DFT results

La5Sm3O12 (space group P3m1), (02-21) surface / r2SCAN / surface energy per unit area 0.85 J/m²
KYTe₂ (space group R3̄m), (101̄4) face / r2SCAN / surface energy per unit area 0.31 J/m²
Ir₉HgGa₈ (space group P4/nmm) / r2SCAN / magnetic moment per atom 0.00 μB/atom
AgAl₅S₈ (space group P4̄2m) / the study of doping limits (r²SCAN+rVV10, against HSE06's band edges) / depth of the n-type pinning level below the bottom of the conduction band 1.21 eV / E_pin(p-type) − E_VBM 0.50 eV / lower of the n-type and p-type doping limits 0.50 eV
Ni₂IrPt (space group P4/mmm), (102) face / r2SCAN / r²SCAN adsorption energy of F -0.13 eV
AgTiRuO₆ (space group Cmmm), (100) face / r2SCAN / surface energy per unit area 0.69 J/m²
YAgThTe₄ (space group P31m) / r²SCAN+D4 / mean atomic volume 35.3 Å^3/atom
Mn4GeSi3 (space group R3) / r2SCAN / crystal density 6.40 g/cm³ / E_compound − E_competing phases 70 meV per atom / E_coh 4.09 eV per atom / D(E_F) 0.29 per eV per atom